Q: What does HSEsol give for monoclinic Hf<sub>7</sub>NbIn<sub>4</sub> [Cm]?
A: The density of states within about 0.4 eV of the Fermi level is 0.543 states/eV per atom.

Q: What does HSE06 give for tetragonal Ti<sub>3</sub>B<sub>2</sub> [P4/mbm]?
A: The density of states within about 0.4 eV of the Fermi level is 0.737 states/eV per atom.

Q: What does r2SCAN+rVV10 give for InGaNAs [Cm]?
A: The density of states within about 0.4 eV of the Fermi level is 0.109 states/eV per atom.

Q: What does r2SCAN give for the neutral Sc<sub>V</sub> defect in orthorhombic ScZnVO<sub>4</sub> [Imma] (28-atom cell) (remark: doubtful: the cells may be in different spin or electronic states, so their differences needn't come from the stated change)?
A: The density of states within about 0.4 eV of the Fermi level is 0.087 states/eV per atom.

Q: What does r2SCAN give for Co2Ni2GeSi3 [Pm]?
A: The density of states within about 0.4 eV of the Fermi level is 0.317 states/eV per atom.

Q: What does r2SCAN give for the neutral Nb<sub>Hf</sub> defect (site 1 of 2) in rhombohedral Hf<sub>2</sub>NbCr<sub>2</sub>C<sub>5</sub> [R3m] (40-atom cell)?
A: The density of states within about 0.4 eV of the Fermi level is 0.324 states/eV per atom, the spin polarisation near the Fermi level is 27.32 % and the largest spin moment on one atom is 2.157 μB.

Q: What does WC give for trigonal Au<sub>3</sub>InBi [P3m1]?
A: The density of states within about 0.4 eV of the Fermi level is 0.352 states/eV per atom.

Task: estimate the optB88-vdW result for triclinic Mo<sub>3</sub>VS<sub>3</sub>Te<sub>5</sub> [P1].
Answer: density of states within about 0.4 eV of the Fermi level 0.334 states/eV per atom

Q: What does r2SCAN give for the neutral Nb<sub>Sc</sub> defect in hexagonal Sc<sub>2</sub>NbB<sub>6</sub> [P6/mmm] (27-atom cell)?
A: The density of states within about 0.4 eV of the Fermi level is 0.111 states/eV per atom.

Task: estimate the PBEsol result for the Cd<sub>Sn</sub> defect in tetragonal PtPd<sub>9</sub>Sn<sub>2</sub> [P4/mmm] (1 in 4).
Answer: density of states within about 0.4 eV of the Fermi level 0.973 states/eV per atom

Q: What does PBEsol give for the Cl<sub>O</sub> defect in cubic Cu<sub>3</sub>BiO<sub>4</sub> [Pm-3n] (1 in 16)?
A: The density of states within about 0.4 eV of the Fermi level is 0.404 states/eV per atom.

Q: What does r2SCAN+rVV10 give for the Co<sub>Ni</sub> defect (site 3 of 4) in tetragonal Ni<sub>9</sub>ZnGa<sub>2</sub> [P4/mmm] (1 in 36)?
A: The density of states within about 0.4 eV of the Fermi level is 0.730 states/eV per atom, the spin polarisation near the Fermi level is -53.71 %, the net spin moment of the cell is 14.8 μB and the largest spin moment on one atom is 1.861 μB.